Calculated properties

With HSE06 on r2SCAN geometries, we obtain for a Ga atom (neighbours O at 1.81, 1.81 and 1.87 Å; H at 1.66 Å; nearest metal Zn at 3.03 Å; 1.66 Å from the defect) at an O vacancy holding one H (charge +1; as H on metal; the missing O was bonded to 2 In and 1 Ga; nearest metals Ga at 2.0 Å, In at 2.1 Å, In at 2.7 Å, Ga at 3.0 Å and Zn at 3.3 Å) in a-InGaZnO<sub>4</sub> at a low density of 5.53 g/cm³ (remark: such values missed their lab check; a learned potential made the glass) a quadrupole coupling C_Q of ⁷¹Ga of 17.6 MHz and a field-gradient asymmetry η of 0.66.